First-principles data

- C12H12N2O6 (space group P-1, triclinic): r2SCAN+rVV10 vibrational free energy at 50 K 204 meV per atom, vibrational free energy at 100 K 203 meV per atom, vibrational free energy at 200 K 197 meV per atom, vibrational free energy at 298 K 188 meV per atom, vibrational free energy at 600 K 140 meV per atom, vibrational free energy at 1000 K 41 meV per atom
- PbBaSi2O6 (space group Cmcm, orthorhombic): DFT (r2SCAN) vibrational free energy at 50 K 77 meV per atom, vibrational free energy at 100 K 74 meV per atom, vibrational free energy at 200 K 62 meV per atom, vibrational free energy at 298 K 43 meV per atom, vibrational free energy at 600 K -51 meV per atom, vibrational free energy at 1000 K -227 meV per atom
- copper gallium aluminum oxide CuGaAlO4 (space group P4122, tetragonal): DFT (r2SCAN) vibrational free energy at 50 K 75 meV per atom, vibrational free energy at 100 K 74 meV per atom, vibrational free energy at 200 K 68 meV per atom, vibrational free energy at 298 K 55 meV per atom, vibrational free energy at 600 K -19 meV per atom, vibrational free energy at 1000 K -171 meV per atom
- hafnium ruthenium telluride HfRuTe (space group F-43m, cubic): DFT (r2SCAN) vibrational free energy at 50 K 28 meV per atom, vibrational free energy at 100 K 25 meV per atom, vibrational free energy at 200 K 6 meV per atom, vibrational free energy at 298 K -25 meV per atom, vibrational free energy at 600 K -161 meV per atom, vibrational free energy at 1000 K -402 meV per atom
- tin selenide SnSe (space group P21/m, monoclinic): r2SCAN+rVV10 vibrational free energy at 50 K 17 meV per atom, vibrational free energy at 100 K 9 meV per atom, vibrational free energy at 200 K -22 meV per atom, vibrational free energy at 298 K -65 meV per atom, vibrational free energy at 600 K -240 meV per atom, vibrational free energy at 1000 K -533 meV per atom
- strontium lanthanum nickel oxide SrLaNiO4 (space group Cmcm, orthorhombic): r2SCAN+U vibrational free energy at 50 K 51 meV per atom, vibrational free energy at 100 K 49 meV per atom, vibrational free energy at 200 K 37 meV per atom, vibrational free energy at 298 K 17 meV per atom, vibrational free energy at 600 K -85 meV per atom, vibrational free energy at 1000 K -277 meV per atom
- Zn(O2)F2 (space group P2/c): r2SCAN+rVV10 vibrational free energy at 50 K 54 meV per atom, vibrational free energy at 100 K 50 meV per atom, vibrational free energy at 200 K 31 meV per atom, vibrational free energy at 298 K 4 meV per atom, vibrational free energy at 600 K -119 meV per atom, vibrational free energy at 1000 K -339 meV per atom
- ordered Sn0.75Ge0.25Te (space group R3m, rhombohedral): r2SCAN+rVV10 vibrational free energy at 50 K 14 meV per atom, vibrational free energy at 100 K 5 meV per atom, vibrational free energy at 200 K -28 meV per atom, vibrational free energy at 298 K -73 meV per atom, vibrational free energy at 600 K -256 meV per atom, vibrational free energy at 1000 K -559 meV per atom
- Cu3Sn intermetallic (space group P63/mmc, hexagonal): DFT (r2SCAN) vibrational free energy at 50 K 24 meV per atom, vibrational free energy at 100 K 19 meV per atom, vibrational free energy at 200 K -4 meV per atom, vibrational free energy at 298 K -39 meV per atom, vibrational free energy at 600 K -188 meV per atom, vibrational free energy at 1000 K -447 meV per atom
- manganese zirconium selenide MnZrSe3 (space group P21/m, monoclinic): r2SCAN+rVV10 vibrational free energy at 50 K 26 meV per atom, vibrational free energy at 100 K 21 meV per atom, vibrational free energy at 200 K -1 meV per atom, vibrational free energy at 298 K -34 meV per atom, vibrational free energy at 600 K -180 meV per atom, vibrational free energy at 1000 K -433 meV per atom
- cubic YOF (space group F-43m): DFT (r2SCAN) vibrational free energy at 50 K 57 meV per atom, vibrational free energy at 100 K 55 meV per atom, vibrational free energy at 200 K 47 meV per atom, vibrational free energy at 298 K 30 meV per atom, vibrational free energy at 600 K -61 meV per atom, vibrational free energy at 1000 K -238 meV per atom
- Ti2MnSbO8 (space group Cmmm, orthorhombic): r2SCAN+U vibrational free energy at 50 K 73 meV per atom, vibrational free energy at 100 K 72 meV per atom, vibrational free energy at 200 K 66 meV per atom, vibrational free energy at 298 K 53 meV per atom, vibrational free energy at 600 K -23 meV per atom, vibrational free energy at 1000 K -178 meV per atom
- CuCo2O4 (space group Imma): r2SCAN+U vibrational free energy at 50 K 74 meV per atom, vibrational free energy at 100 K 73 meV per atom, vibrational free energy at 200 K 67 meV per atom, vibrational free energy at 298 K 55 meV per atom, vibrational free energy at 600 K -18 meV per atom, vibrational free energy at 1000 K -169 meV per atom
- KNbO8P2 (space group P21/c, monoclinic): DFT (r2SCAN) vibrational free energy at 50 K 87 meV per atom, vibrational free energy at 100 K 85 meV per atom, vibrational free energy at 200 K 75 meV per atom, vibrational free energy at 298 K 58 meV per atom, vibrational free energy at 600 K -26 meV per atom, vibrational free energy at 1000 K -188 meV per atom
- silver nickel iron fluoride AgNiFeF6 (space group P-31c, trigonal): r2SCAN+U vibrational free energy at 50 K 48 meV per atom, vibrational free energy at 100 K 45 meV per atom, vibrational free energy at 200 K 31 meV per atom, vibrational free energy at 298 K 7 meV per atom, vibrational free energy at 600 K -103 meV per atom, vibrational free energy at 1000 K -308 meV per atom
- LaCr4Al8 intermetallic (space group I4/mmm, tetragonal): DFT (r2SCAN) vibrational free energy at 50 K 42 meV per atom, vibrational free energy at 100 K 40 meV per atom, vibrational free energy at 200 K 28 meV per atom, vibrational free energy at 298 K 7 meV per atom, vibrational free energy at 600 K -102 meV per atom, vibrational free energy at 1000 K -304 meV per atom
- iridium silicide Ir3Si2 (space group P-3m1, trigonal): DFT (r2SCAN) vibrational free energy at 50 K 42 meV per atom, vibrational free energy at 100 K 39 meV per atom, vibrational free energy at 200 K 24 meV per atom, vibrational free energy at 298 K -1 meV per atom, vibrational free energy at 600 K -117 meV per atom, vibrational free energy at 1000 K -330 meV per atom
- TlSb3F18 (space group P-3, trigonal): r2SCAN+rVV10 vibrational free energy at 50 K 55 meV per atom, vibrational free energy at 100 K 52 meV per atom, vibrational free energy at 200 K 38 meV per atom, vibrational free energy at 298 K 15 meV per atom, vibrational free energy at 600 K -92 meV per atom, vibrational free energy at 1000 K -291 meV per atom
- lanthanum cobalt manganese oxide La4Co3MnO12 (space group P-1, triclinic): r2SCAN+U vibrational free energy at 50 K 58 meV per atom, vibrational free energy at 100 K 56 meV per atom, vibrational free energy at 200 K 46 meV per atom, vibrational free energy at 298 K 28 meV per atom, vibrational free energy at 600 K -66 meV per atom, vibrational free energy at 1000 K -247 meV per atom
- Mg3Si2O9H4 (space group P63cm, hexagonal): r2SCAN+rVV10 vibrational free energy at 50 K 137 meV per atom, vibrational free energy at 100 K 136 meV per atom, vibrational free energy at 200 K 132 meV per atom, vibrational free energy at 298 K 122 meV per atom, vibrational free energy at 600 K 64 meV per atom, vibrational free energy at 1000 K -61 meV per atom
- KTe3O6F (space group R-3, rhombohedral): DFT (r2SCAN) vibrational free energy at 50 K 55 meV per atom, vibrational free energy at 100 K 52 meV per atom, vibrational free energy at 200 K 38 meV per atom, vibrational free energy at 298 K 15 meV per atom, vibrational free energy at 600 K -93 meV per atom, vibrational free energy at 1000 K -291 meV per atom
- NbCl4 (space group C2/m): r2SCAN+rVV10 vibrational free energy at 50 K 36 meV per atom, vibrational free energy at 100 K 32 meV per atom, vibrational free energy at 200 K 14 meV per atom, vibrational free energy at 298 K -14 meV per atom, vibrational free energy at 600 K -142 meV per atom, vibrational free energy at 1000 K -370 meV per atom
- Al5P3Se3 (space group Pmm2, orthorhombic): DFT (r2SCAN) vibrational free energy at 50 K 49 meV per atom, vibrational free energy at 100 K 46 meV per atom, vibrational free energy at 200 K 33 meV per atom, vibrational free energy at 298 K 11 meV per atom, vibrational free energy at 600 K -95 meV per atom, vibrational free energy at 1000 K -295 meV per atom
- yttrium magnesium copper phosphide YMgCuP2 (space group P3m1, trigonal): DFT (r2SCAN) vibrational free energy at 50 K 39 meV per atom, vibrational free energy at 100 K 36 meV per atom, vibrational free energy at 200 K 20 meV per atom, vibrational free energy at 298 K -5 meV per atom, vibrational free energy at 600 K -125 meV per atom, vibrational free energy at 1000 K -342 meV per atom